Relaxed structures from a DFT study of the gas-phase abstraction RhH(CO)4 + Br → Rh(CO)4 + HBr

They can include metastable forms and fragments. Learned potentials proposed many of the starting structures.

The reactants' complex (1 Br, 4 C, 1 H, 4 O and 1 Rh atoms, doublet), relaxed in ωB97X-D3(BJ):
11
pbc="F F F"
Rh -0.078 0.033 0.095
C -1.494 -1.309 -0.153
O -2.37 -2.014 -0.251
C 0.182 0.551 -1.897
O 0.248 0.894 -2.969
C 1.536 -1.436 0.268
O 2.005 -2.131 1.038
C 0.951 1.503 0.898
O 1.455 2.384 1.393
H -0.379 -0.268 1.6
Br -2.055 1.793 -0.024
